Y₆CrGe₂S₁₄ (P1, no. 1) by HSE06 -> calculated electronic band gap 1.72 eV
HfTaFe₄ (F4̄3m, no. 216) by r²SCAN -> calculated electronic band gap 0.00 eV
Sr2ScUS6 (P21/c) by HSE06 -> calculated electronic band gap 2.51 eV
La₂Pd₄Al₃Si (P4̄m2, no. 115) by r²SCAN -> calculated electronic band gap 0.00 eV
KBiCdBr₆ (P3̄1c, no. 163) by HSE06 -> calculated electronic band gap 4.39 eV
Pa₂TeCl₈ (C2/m, no. 12) by HSE06 -> calculated electronic band gap 2.03 eV
BaSrMgRh (R3m, no. 160) by r2SCAN+rVV10 -> calculated electronic band gap 0.00 eV
TiNb2Te4 (C2/m) by r²SCAN -> calculated electronic band gap 0.00 eV
Ba₂CePuO₆ (P2₁/c, no. 14) by HSE06 -> calculated electronic band gap 3.00 eV
CaSbO₂I (P2₁/m, no. 11) by HSE06 -> calculated electronic band gap 3.55 eV
Cs₂AgBaBr₅ (Cmc2₁, no. 36) by HSE06 -> calculated electronic band gap 4.03 eV
KLi₃PbO₄ (P1̄, no. 2) by HSE06 -> calculated electronic band gap 3.00 eV
Rb₃PuCl₇ (Cm, no. 8) by HSE06 -> calculated electronic band gap 1.97 eV
ZrSiSb₂ (Pm, no. 6) by HSE06 -> calculated electronic band gap 0.00 eV
Co₃Se₂S₂ (C2/m, no. 12) by HSE06 -> calculated electronic band gap 0.65 eV
SeICl (P1) by HSE06 -> calculated electronic band gap 1.74 eV
SrTaSbO₆ (P3̄1c, no. 163) by HSE06 -> calculated electronic band gap 4.86 eV
PbAlAtO₆ (P312, no. 149) by HSE06 -> calculated electronic band gap 1.31 eV
Sc3Zn4Ge2 (P-62m) by r²SCAN -> calculated electronic band gap 0.00 eV
CuInZrTe₃ (P2₁/m, no. 11) by r2SCAN+rVV10 -> calculated electronic band gap 0.06 eV
HoWO₄Br (P1̄, no. 2) by r²SCAN (remark: 4f levels left out) -> calculated electronic band gap 2.94 eV
Sr₂FeAl₃O₈ (P2₁, no. 4) by HSE06 -> calculated electronic band gap 4.79 eV
C₇H₁₁KO₉S (P1̄, no. 2) by HSE06 -> calculated electronic band gap 4.25 eV
K₂BaOsO₄ (I4̄m2, no. 119) by HSE06 -> calculated electronic band gap 1.59 eV
TlNbCl₆ (C2/c, no. 15) by HSE06 -> calculated electronic band gap 3.17 eV
Na₃CoCr₃S₈ (R3̄m, no. 166) by HSE06 -> calculated electronic band gap 0.00 eV
K₃AgCo₂F₉ (C2/m, no. 12) by r2SCAN+U -> calculated electronic band gap 0.23 eV
La₈S₁₁ (Cmcm, no. 63) by r2SCAN+rVV10 -> calculated electronic band gap 0.00 eV
ZnFeSn2O6 (P1) by GW (G0W0@HSE06) -> calculated electronic band gap 1.59 eV
AgFeZr2F11 (C2/m) by HSE06 -> calculated electronic band gap 3.89 eV
BaRhZnIn (R3m, no. 160) by r²SCAN -> calculated electronic band gap 0.00 eV
C10H9F3N2O (P21) by HSE06 -> calculated electronic band gap 3.86 eV